Simulation summary

amorphous InGaZnO4 of low density (4.75 g/cm³), O atom (bonded to 1 In, 1 Ga and 1 Zn; 2.76 Å from the defect) at an O vacancy holding two H (charge 0; as two H on metals; the missing O was bonded to 1 In and 3 Zn; nearest metals Zn at 1.9 Å, In at 2.0 Å, Zn at 2.1 Å, Zn at 2.9 Å and Zn at 3.1 Å) by r2SCAN (remark: such values missed their lab check; a learned potential made the glass) → ¹⁷O C_Q 4.73 MHz, asymmetry parameter η of the electric field gradient tensor 0.77